First-principles data

Crystal & Case & Theory & Remark & Stable charge across the gap of amorphous In2O3 [e] \\
\hline
near-interfacial V_O defect containing 2 added H atoms, a-HfO2 on a-In2O3 & 6.5 Å into the a-In2O3 from interface 1 & HISS & one site in one model; shallow levels aren't counted; the passivant doesn't stay bonded at the defect; a nearby site is lower; a lower state of another sort isn't counted; includes a wider rearrangement of the stack & 4 \\